First-principles data

Q: What does DD-PBE0 on HSE06 geometries give for a vanadium-on-Hf substitution in monoclinic HfO2 (charge -2, spin 3/2, about C1 symmetry, nucleus: O with 3 Hf at 2.09 to 2.21 Å and 1 V at 2.28 Å, 2.28 Å from the atom with the most spin)?
A: The ¹⁷O isotropic hyperfine coupling constant is -1.82 MHz, the axial component of the ¹⁷O hyperfine tensor, (A∥ − A_iso)/2 is 0.59 MHz, the ¹⁷O quadrupole coupling constant is 0.41 MHz and the spin density integrated over the atom's Voronoi cell is 0.032 electrons.